With rev-vdW-DF2, we obtain for MoCl4_ads + BH2_ads → MoCl3_ads + BH2Cl_ads over Mo(321) (remark: this method missed its lab check; the barrier may be too low, as DFT didn't follow the whole path; a much lower path may exist; only an estimate, as no saddle converged; a reactant or product has no intact minimum) a reaction barrier referenced to the separately adsorbed reactants of 2.00 eV.
With r²SCAN+rVV10//rev-vdW-DF2, we obtain for the elementary step CHCHCCH* + O* → CHCCHC* + OH* on Ru(10-11) (remark: the same calculation in rev-vdW-DF2 missed its lab check) a reaction barrier referenced to the separately adsorbed reactants of 1.49 eV.